Simulation summary

| Compound | System | Method | Remark | Core-level C 1s binding energy (from the vacuum level of the adsorbate-free surface, calibrated to one measured line) [eV] |
|---|---|---|---|---|
| (0001) surface of β-Si$_3$N$_4$ with OH and NH coverages of 6.0 and 6.0 nm⁻² | C atom (in C12H33N4Zr; bonded to 3 H and N; C-N 1.44 Å; one of 3 alike) of reacted Zr(NEtMe)4 (turned into C12H33N4Zr (with H from the slab, on O)), areal coverage of 0.67 per square nanometer | PBEsol ΔSCF on r2SCAN+rVV10 geometries | its lab check passed, but had no case like this; the surface is metastable, as it has a lower form; other products may be lower | 290.65 |
| NH$_2$-terminated α-cristobalite SiO$_2$(101) (4.9 NH$_2$/nm²) | C atom (in C4H10AlO; bonded to 3 H and Al) of the adsorbed product of the step N-H* + AlMe2(OiPr) → N-AlMe(OiPr)* + CH4, areal coverage of 0.61 per square nanometer | HSE06 ΔSCF on r2SCAN+rVV10 geometries | its lab check passed, but had no case like this; one of several forms of this termination; the surface is metastable, as it has a lower form; the product may have lower forms | 287.88 |